First-principles data

formula; space group; system; method; remark; E_f [eV]
tetragonal Zr3NbN4; I4/mmm; neutral missing zirconium atom (site 2 of 3), 32-atom supercell, referenced to the pure elements; PET-OMat-S (machine-learned potential); -; 2.93
Hf6FeGa2; P-62m; neutral Ga-on-Hf antisite (13-fold site), 27-atom cell, from the pure elements; AM05; doubtful: it includes the strain energy of another functional's geometry; 0.53
Ga5AlP3As3; Pmm2; neutral Ga-on-P antisite (site 1 of 3), 24-atom cell, from the pure elements; DFT-PBEsol; -; 2.27
monoclinic La2O3 (lanthanum(III) oxide); C2/m; neutral missing lanthanum atom, 30-atom supercell at -2.4% equibiaxial strain parallel to (10-10), O-rich growth conditions; MACE-MPA-0 (machine-learned potential); -; 1.75
BC2N; Pmm2; neutral B-on-C antisite (next to 2 C and 2 N), 32-atom cell, from the pure elements; DFT (LDA); doubtful: it includes the strain energy of another functional's geometry; -1.22
rhombohedral ordered AlP0.75As0.25; R3m; neutral missing arsenic atom, 32-atom supercell, referenced to the pure elements; MACE-MPA-0 (machine-learned potential); -; 3.22
trigonal Co2NiSi6; P-3m1; neutral cobalt-on-nickel antisite defect, 36-atom supercell, referenced to the pure elements; DFT-PBEsol; -; -0.29
cubic ordered Cs0.25Rb0.75H; Pm-3m; neutral missing rubidium atom, 32-atom supercell, referenced to the pure elements; SevenNet-0 (machine-learned potential); -; 1.11
tetragonal CuZr2Sb3; P-4m2; neutral missing antimony atom (5-fold site), 24-atom supercell, referenced to the pure elements; SevenNet-l3i5 (machine-learned potential); -; 2.02
rhombohedral InCu3O2; R-3m; neutral missing indium atom, 24-atom supercell, referenced to the pure elements; DFT-r2SCAN; -; 0.68
orthorhombic Ba2BiSbO4Cl2; Amm2; neutral bismuth-on-barium antisite defect (site 2 of 2), 30-atom supercell, referenced to the pure elements; DFT-r2SCAN; -; 6.28
Nb3SnS8; Imm2; neutral S vacancy (site 3 of 4), 24-atom cell, from the pure elements; DFT-r2SCAN; doubtful: it includes the strain energy of another functional's geometry; 2.31
cubic Si4Ge3C; P-43m; neutral carbon self-interstitial, 32-atom supercell, referenced to the pure elements; DFT-PBEsol; -; 2.23
NiSi2; Fm-3m; neutral C interstitial, 24-atom cell, Ni-rich; MACE-MPA-0 (machine-learned potential); -; 2.90
delta-WN; P-6m2; neutral W vacancy, 36-atom cell, W-rich; DFT-r2SCAN; -; -3.39
Zr2TiN3; P-3m1; neutral Zr vacancy, 24-atom cell, from the pure elements; DFT-r2SCAN; doubtful: it includes the strain energy of another functional's geometry; 2.67
monoclinic AgCu3Ni2Sn2; Pm; neutral silver-on-tin antisite defect (site 1 of 2), 32-atom supercell, referenced to the pure elements; DFT-PBEsol; -; 0.58
monoclinic GaP (gallium(III) phosphide); C2/m; neutral gallium self-interstitial, 36-atom supercell at -1% equibiaxial strain parallel to (11-20), Ga-rich growth conditions; DFT (LDA); doubtful: it includes the strain energy of another functional's geometry; 2.61
monoclinic ordered Sn0.5Ge0.5; P2_1/m; neutral missing germanium atom (next to 1 Ge and 3 Sn), 24-atom supercell, Sn-rich conditions; PBE+D3; doubtful: it includes the strain energy of another functional's geometry; 1.73
hexagonal Re7B3; P6_3mc; neutral oxygen interstitial, 40-atom supercell, Re-rich conditions; DFT-PBE; -; 1.75
monoclinic BaCuB2O5; C2; neutral oxygen self-interstitial, 27-atom supercell, referenced to the pure elements; SevenNet-l3i5+D3(BJ) (machine-learned potential); -; 0.53
beta-tin(IV) nitride; P6_3/m; neutral lithium interstitial, 28-atom supercell, N-rich conditions; DFT-PBE; -; -1.11
W2S3Se; P-3m1; neutral Se-on-S antisite (site 2 of 3), 36-atom cell, from the pure elements; r²SCAN+D3(BJ); -; 0.54
orthorhombic ordered Sn0.75Si0.25O2; Cmmm; neutral missing oxygen atom (next to 3 Sn), 24-atom supercell, referenced to the pure elements; DFT-PBE; -; 3.90
monoclinic Al4N2SbP; Pm; neutral missing aluminum atom (site 1 of 4), 32-atom supercell, referenced to the pure elements; PET-MAD-S 1.6 (machine-learned potential); -; 0.85
trigonal Zr4Al2CN; P-3m1; neutral aluminum self-interstitial, 32-atom supercell, referenced to the pure elements; DFT (LDA); doubtful: it includes the strain energy of another functional's geometry; -0.65
rhombohedral ordered SnS1.75Te0.25; R3m; neutral sulfur-on-tin antisite defect (next to 5 S and 1 Te), 24-atom supercell, referenced to the pure elements; DFT (LDA); doubtful: it includes the strain energy of another functional's geometry; 2.18
monoclinic ordered Sn0.25Ge0.5Si0.25O2; P2; neutral missing oxygen atom (next to 2 Ge and 1 Sn), 24-atom supercell, referenced to the pure elements; DFT-PBEsol; -; 4.37
ordered Sb2S1.5Te1.5; -; neutral missing sulfur atom (3-fold site) in a sheet, 20-atom supercell, referenced to the pure elements; r²SCAN+D3(BJ); doubtful: it includes the strain energy of another functional's geometry; 1.31
monoclinic Sb6SeTe8; Cm; neutral selenium-on-antimony antisite defect (site 2 of 4), 30-atom supercell, referenced to the pure elements; PBEsol+D3(BJ); doubtful: it includes the strain energy of another functional's geometry; 1.35
rhombohedral Al2NP; R3m; neutral nitrogen self-interstitial, biaxial ε_∥ = +0.75%, (0001) plane in the ordered lattice's basis, cell size 28 atoms, μ_i at pure-element values; DFT-PBE; -; 0.49
Zn6SSe5; P3m1; neutral Se vacancy (site 5 of 5), 36-atom cell, from the pure elements; r²SCAN+SOC; doubtful: it includes the strain energy of another functional's geometry; 3.75